According to PBEsol, dhcp aluminium (space group No. 194) (+0.75% biaxial strain in the (0001) plane) has a min. optical phonon freq. at Γ (imag. as negative) of 85.19 1/cm.
At the PBEsol level, Ba3Ni2O6 (space group No. 139) (-2.4% biaxial strain in the (100) plane) shows a calculated electronic band gap of 0.0 eV.
According to r2SCAN, RbCuInF6 (space group No. 149) has a largest on-site spin moment of 0.781 Bohr magnetons.
According to HSE06, RbLiCrO4 (space group No. 159) has an E_f of -1.9 eV atom⁻¹.
At the OFR2 level, RbCrS2O8 (space group No. 147) (on the lattice of KCrS2O8) (remark: doubtful) shows a CBM effective mass of 9.17 m₀.
According to r2SCAN, NaScTe2 (space group P63/mmc) has an E_f of -1.4 eV atom⁻¹.
At the rVV10 level, NbPtSe2Te2 (space group No. 164) shows a C33 of 37.29 GPa, a C44 of 19.20 GPa and a Poisson's ratio νH in the Hill approximation of 0.256.
According to LDA, Sr2ZrO2Se2 (space group No. 139) has a cell volume per atom of 19 Å³ per atom.
At the MACE-MPA-0 (machine-learned potential) level, Ga3In2N4Sb (space group No. 8) shows a cell volume per atom of 16 Å³ per atom.
According to MACE-MPA-0 (machine-learned potential), CdIn2GeBi4 (space group No. 121) has an E_f of 0.1 eV atom⁻¹.
At the LDA level, NaMgSbCl6 (space group No. 149) (remark: doubtful: it includes the strain energy of another functional's geometry) shows an E_f of -1.6 eV atom⁻¹.
At the PBEsol level, Ti2CrRuN4 (space group No. 187) (remark: without LO-TO splitting) shows an ω_max(Γ) of 639 1/cm.